Computed values

| Crystal | Space group | System | Functional | Remark | Result |
|---|---|---|---|---|---|
| the aqueous cleavage of the Si-N bond of Si(OSiH3)3-NHSiH3 (a cluster model of silicon oxynitride) by HO2⁻ (keeping its O-O bond) | - | 3 further explicit waters, etchant at 1 mol/L, associative path | r2SCAN-D4/SMD//B3LYP-D4 | this method missed its lab check | ΔG‡(TS1) vs. separated reactants (Si–O formation, 25 °C) 25.9 kJ mol⁻¹; relative free energy ΔG of the adduct IM1 at 25 °C (separated reactants taken as zero) 2.0 kJ mol⁻¹; second-intermediate free energy referenced to the free reactants (adduct, 25 °C) 23.0 kJ mol⁻¹; Gibbs free energy of the product complex relative to the separated reactants at 25 °C -18.2 kJ mol⁻¹ |
| dissociation of adsorbed NH into adsorbed H and N on NH-covered Ir(211) (precoverage 9.1 nm⁻²) | - | supercell area of 1.09 nm² | rev-vdW-DF2 | not checked against measurements; the layer rearranges into a higher form than its reference, and a lower one may exist | ΔE$_{rxn}$ (species adsorbed separately) 0.37 eV |
| one He atom on free-standing graphene with a trivacancy | - | permeation TS | r2SCAN+rVV10 | - | separation from the middle plane of the host sheet 0.00 angstrom; lateral distance from the defect center 0.20 angstrom; AIM atomic charge q(He) -0.03 e; nearest-neighbour He(guest)–C(sheet) separation 1.90 angstrom; pore dilation (average lateral displacement of the closest sheet atoms away from the guest species) 0.08 angstrom; maximum displacement of the membrane atoms 0.11 angstrom |
| Pd on Mo's site in amorphous MoN | - | mean over sites | RPBE on r2SCAN geometries | not checked against measurements; a learned potential made the glass; sites were chosen for an easy hop of the host's atom | migration barrier into a neighboring Mo vacancy 0.35 eV |
| aqueous half-reaction [Ru(NH3)2(H2O)4]⁴⁺ + e⁻ ⇌ [Ru(NH3)2(H2O)4]³⁺ | - | - | ωB97M-V/C-PCM//B3LYP-D4 with no outer waters and a literature proton hydration energy | the same calculation in ωB97M-V/SMD missed its lab check | standard half-cell reduction potential versus SHE 3.76 V |
| hydroxyl-covered hexagonal La$_2$O$_3$(0001) bearing 10.0 OH groups per square nanometer | - | surface O atom (bonded to H and 2 La, and to Si of the adsorbate; donating an H bond to O; 0.2 Å above the adsorbate-free surface's top heavy atom) beside the adsorbed product of the step O-H* + Si2Cl6 → O-Si(SiCl3)Cl2* + HCl (SiCl3 = trichlorosilyl), surface coverage 0.83 nm⁻² | r2SCAN on r2SCAN+rVV10 geometries | one of several forms of this termination; the surface is metastable, as it has a lower form; the product may have lower forms | ground-state QTAIM charge of O -1.48 e |
| [TiCl$_2$(OH)$_3$(H$_2$O)]2− in water | - | spin doublet, distorted octahedral coordination | ωB97M-V/SMD//B3LYP-D4 with no outer waters | - | highest occupied MO energy -6.979 eV; LUMO energy level (E$_{LUMO}$, potentially a diffuse state) 0.733 eV; continuum solvation free energy ΔG$_{solv}$ -810.9 kJ mol⁻¹; dipole moment in the center-of-mass frame 5.92 D |
| molybdenum disilicide | #139 | free-standing (101) slab, 1.19 nm thick,, slab of 12 atomic layers cleaved to leave Si 0.99 Å above the underlying Mo plane on each face, upper face carrying an ordered array of 7.4 Cl adatoms per nm² | RPBE on rescaled r2SCAN geometries | this method missed its lab check on elements' work functions | average work function of the top and bottom surfaces 4.49 eV |
| Zn$_4$SeS$_3$ | #215 | substitutional carbon impurity at the selenium site, ordered phase of the alloy | G0W0 from r2SCAN + r2SCAN relaxation energies | a charge may not be stable; an unsure finite-size correction; the host's gap may be too narrow; not converged with the cell's size; not checked against measurements | E(4+/3+) - E$_{VBM}$ 0.35 eV |
| amorphous In-Zn oxide (In:Zn = 1:5) | - | O atom (bonded to 4 Zn; 2.98 Å from the defect) (the lower in shift of 2 such) at interstitial H (charge -1; as a hydroxyl; nearest metals Zn at 2.3 Å, Zn at 2.5 Å, Zn at 2.5 Å, Zn at 2.5 Å and In at 2.8 Å) | DFT-r2SCAN | not checked against measurements; a learned potential made the glass; it may ionize in a larger cell; metals trap two of the electrons, and in HSE06 such forms are almost never as stable as charge +1; includes a lasting rearrangement of the glass; without the cell's charged background, about 0.2 eV higher per unit of positive charge; with the core hole its sign may differ | initial-state O 1s core-level shift (CLS) from the mean O binding energy in the defect-free film -0.20 eV; initial-state contribution to the O 1s binding energy shift, referenced to the same atom with no defect present -0.17 eV |
| amorphous indium gallium oxide with an atomic In:Ga ratio of 2:1 | - | O atom (bonded to 1 In and 2 Ga; 2.53 Å from the defect) at an O vacancy (charge +2; the missing O was bonded to 3 In and 1 Ga; nearest metals Ga at 1.8 Å, In at 2.1 Å, In at 2.1 Å, In at 2.6 Å and Ga at 3.8 Å) | HSE06 on r2SCAN geometries | such values missed their lab check; a learned potential made the glass; includes a lasting rearrangement of the glass | ¹⁷O quadrupolar coupling constant C_Q 4.00 MHz |
| cleavage of SiH$_3$N(CH$_3$)$_2$* into SiH$_2$N(CH$_3$)$_2$* + H* on a TaSi$_2$(10$\bar{1}$2) slab terminated by Si and pre-covered by 7.9 CH$_3$ per nm² | - | supercell area of 1.53 nm² | r2SCAN+rVV10//rev-vdW-DF2 | the same calculation in rev-vdW-DF2 missed its lab check on clean surfaces' barriers; the layer has a lower arrangement that the search missed; the surface itself rearranges | E$_a$,app (from the gas-phase reactant) 0.36 eV |
| m-ZrO$_2$ ($\bar{1}$11) slab in vacuum (P21/c, 6 cation layers) | - | both faces carrying 2 H$_2$O each, Al-doped (2 Al for Zr, 1 V_O) per 44 Å² cell, dopants in the middle of the film | r2SCAN on r2SCAN+rVV10 geometries | not checked against measurements; sensitive to the arrangement of H | doping-induced change in vacuum-level offset (absolute value) 0.01 eV |
| first intermediate in the aqueous cleavage of the Si-C bond of Si(OH)3-CH2SiH3 (a cluster model of SiC or SiCO) by HF | - | 6 further explicit waters, etchant at 1 mol/L, dissociative path; at this point: with the bond whole | B3LYP-D4/C-PCM | - | distance between the central Si and the leaving C 2.220 angstrom |
| gas-phase protonolysis of the Rh–Cp bond in CpRh(CO)2 by CH$_3$CH$_2$OH, giving Rh(CH$_3$CH$_2$O)(CO)$_2$ + CpH | - | - | r2SCAN-D4//ωB97X-D3(BJ) | the same calculation in ωB97M-V missed its lab check on activation energies; the saddle lies below the separated products | enthalpy barrier at 298 K with respect to the free reactants on the singlet potential energy surface 74.4 kJ mol⁻¹ |
| Si-O hydrolysis aided by H$_2$PO$_4$⁻ (aqueous, SiO$_2$ modeled as the cluster SiF$_3$-OSiH$_3$) | - | 3 additional explicit water molecules, 1 M etchant, associative mechanism | ωB97M-V/SMD//B3LYP-D4 | this method missed its lab check; another of the molecules may react from a side branch more easily | activation free energy at 25 °C (largest rise from the reactants or any earlier minimum) 47.8 kJ mol⁻¹; log₁₀(k$_{TST}$/s⁻¹) per bond (25 °C, [etchant] = 1 M) 4.4 |
| gas-phase abstraction Ru(acac)3 + H → Ru(CH3C(O)CHC(CH2)O)(acac)2 + H2 | - | acac: acetylacetonate | transition-state theory with Eckart tunneling on ωB97M-V//ωB97X-D3(BJ) | not checked against measurements | log10(k$_∞$/k$_{coll}$) at 100 °C -6.2; log10(k$_∞$/k$_{coll}$) at 200 °C -5.5; log10(k$_∞$/k$_{coll}$) at 300 °C -4.9; log10(k$_∞$/k$_{coll}$) at 400 °C -4.5 |
| β-Si$_3$N$_4$(0001) surface with 6.0 NH$_2$ and 6.0 NH groups per nm² | - | etch step (*N)2Si(OH)2 + H3PO4(g) → (*N)Si(OH)2(OPO(OH)2)···*NH (H3PO4 adding across the Si-N back bond; once the site has reacted with 1 H2O; the site also has a dative bond to *NH2), 1.50 nm² supercell | rev-vdW-DF2//r2SCAN+rVV10 | not checked against measurements; other bonds change too | reaction energy from the separated reactants to the product, at the best site found -1.91 eV |
| pristine molybdenum (110) substrate | - | Pt atom (bonded to 4 C, and to 4 Mo of the surface) of intact adsorbed Pt(MeCp)Me3, surface coverage 0.89 nm⁻² | r2SCAN ΔSCF on r2SCAN+rVV10 geometries | its lab check passed, but had no case like this; partly dissociated, with a bond stretched by over 18%; its calibration, in a metal, may not carry over; less sure for a transition metal in a compound | Pt 4f7/2 binding energy (referenced to the Fermi level, calibrated to one measured line) 72.90 eV |
| hydroxylated α-Al2O3(1-102), with 4.1 terminal OH and 4.1 bridging OH per nm² | - | surface Al atom (bonded to 6 O; 1.7 Å below the adsorbate-free surface's top heavy atom) beside reacted HBr (split into Br (on Al) and H (on O)), coverage 0.82 per nm² | r2SCAN ΔSCF on r2SCAN+rVV10 geometries | its lab check passed, but had no case like this; its calibration, in a metal, may not carry over; other products may be lower | Al 2p3/2 binding energy (referenced to the vacuum level of the adsorbate-free surface, calibrated to one measured line) 79.26 eV |
| Ru/o-ZrO$_2$/Ru stack in short circuit ((111)-oriented Pca2_1 film, (0001)-oriented metal) | - | 6 cation planes thick, hcp Ru strained to fit the film, abrupt single-domain model, polarization counted from cubic fluorite, with 1/2 O removed and 1/2 N added for each outermost cation at its top interface, polarized away from the top interface | r2SCAN+rVV10 | not checked against measurements | out-of-plane polarization P$_z$ of the film's central structure, evaluated at zero field with cubic fluorite as the reference 35.7 μC cm⁻²; electric displacement D at the film center 36.8 μC cm⁻²; relative change in out-of-plane lattice spacing from bulk to film center at the same in-plane lattice -0.1 %; average out-of-plane polar off-centering of cations relative to anions in the bulk 0.17 angstrom |
| Ag at the coincidence interface of Ru(0001) with bcc Ta(110) | - | solute coverage 1 atom per 0.76 nm², 6:5 coincidence cell, 19.5° rotation, Ta strained 0.2% and -1.8% | RPBE | not checked against measurements; an idealized interface, with no sites tried inside the Ta | E$_{seg}$,min (from a bulk Ru substitutional site, negative if bound) -0.59 eV |
| reaction of the F⁻ anion with the silicon nitride model compound SiF$_3$-N(SiH$_3$)$_2$ to break the Si–N bond under aqueous conditions | - | with 1 more explicit water and 1 M etchant, adduct-forming associative path | ωB97M-V/SMD//B3LYP-D4 | this method missed its lab check; with so few waters the separated reactants lie too high, so the etchant seems too reactive | ΔE(IM3, adduct) relative to separated reactants -134.4 kJ mol⁻¹; electronic energy ΔE of transition state 4 (Si–N bond rupture) referenced to the free reactants -130.3 kJ mol⁻¹; E$_{el}$(product complex) − E$_{el}$(separated reactants) -145.2 kJ mol⁻¹ |
| decomposition of surface-bound Al(CH3)Cl2 to surface-bound AlCl2 and CH3 on aluminum-terminated Ni2Al3(10-11) | - | - | rev-vdW-DF2 | - | Al–C distance in the transition state, breaking bond 2.63 angstrom; imaginary frequency of the transition state (magnitude, rigid slab) 28 cm^-1; transition-state net Bader charge of the adsorbate -1.43 e; zero-point energy correction to the forward activation energy -0.02 eV |
| amorphous In-Ga-Zn-O (In:Ga:Zn = 10:1:1) | - | In atom (bonded to 6 O; 3.56 Å from the defect) at interstitial H (charge +1; as a hydroxyl; nearest metals Zn at 2.5 Å, In at 2.7 Å, In at 2.8 Å, In at 2.8 Å and In at 3.4 Å) | HSE06 on r2SCAN geometries | such values missed their lab check, which had only other elements; a learned potential made the glass | ¹¹⁵In NMR quadrupolar coupling parameter C_Q 253 MHz |
| GeAsSe | #52 | substitutional bismuth impurity at the selenium site | r2SCAN+rVV10 with HSE06 band edges | such peaks were too low in GaN; this method missed its lab check on levels | vertical emission energy for radiative hole capture by the -1 state 1.34 eV |
| diffusion of the Ti vacancy along the Σ13 (510)[001] symmetric tilt grain boundary in rock-salt TiN | - | - | DFT-r2SCAN | not checked against measurements | barrier height for diffusive migration along [001] 2.90 eV; barrier height for diffusive migration along [1$\bar{5}$0] 3.83 eV; lowest-direction migration energy relative to bulk -0.97 eV; migration barrier in the easiest direction minus the bulk's, plus the segregation energy -1.48 eV |
| amorphous indium gallium oxide with an atomic In:Ga ratio of 1:5 | - | O atom (bonded to 2 In and 1 Ga; 3.63 Å from the defect) at an O vacancy (charge 0; the missing O was bonded to 1 In and 2 Ga; nearest metals Ga at 1.3 Å, Ga at 1.4 Å, In at 2.6 Å, Ga at 3.3 Å and In at 3.7 Å) | DFT-r2SCAN | such values missed their lab check; a learned potential made the glass | ¹⁷O quadrupolar coupling constant C_Q 5.53 MHz; η (EFG) 0.51 |
| reactant complex of the gas-phase abstraction Cu(P(CH3)3)(acac) + NH2 → Cu(P(CH2)(CH3)2)(acac) + NH3 | - | doublet; acac: acetylacetonate | PW6B95-D3(BJ)//ωB97X-D3(BJ) | not checked against measurements | ΔH(298 K) relative to separated reactants -109.5 kJ mol⁻¹ |
| amorphous In-Ga-Zn oxide (In:Ga:Zn = 5:1:3) | - | O atom (bonded to 3 In and 1 Zn; 2.74 Å from the defect) at an O vacancy holding one H (charge -1; as H on metal; the missing O was bonded to 1 In, 1 Ga and 1 Zn; nearest metals Zn at 1.5 Å, In at 2.1 Å, Ga at 2.5 Å, Zn at 3.3 Å and Zn at 3.4 Å) | DFT-r2SCAN | not checked against measurements; a learned potential made the glass; it may ionize in a larger cell; metals trap two of the electrons, and in HSE06 such forms are almost never as stable as charge +1; without the cell's charged background, about 0.2 eV higher per unit of positive charge; with the core hole its sign may differ | initial-state O 1s core-level shift (CLS) from the mean O binding energy in the defect-free film 0.05 eV; initial-state contribution to the O 1s binding energy shift, referenced to the same atom with no defect present 0.03 eV |
| MgZn$_3$Se$_4$ | #215 | substitutional cadmium impurity at the zinc site, ordered phase of the alloy | DFT-HSE06 | - | shortest Cd–Se separation, defect charge 0 2.61 angstrom; off-center displacement of Cd (charge state 0) 0.00 angstrom |
| bare (10$\bar{1}$0) surface of GaN | - | ordered monolayer of the carboxylic acid C12H24O2 (R-COOH → RCOO* + H*, R = undecyl, H* on a surface anion), coverage 4.06 molecules nm⁻², 2 per surface cell | optB88-vdW on rev-vdW-DF2 geometries | not checked against measurements | grafting energy per molecule from the vapour onto the ungrafted surface (favourable when negative) -4.38 eV |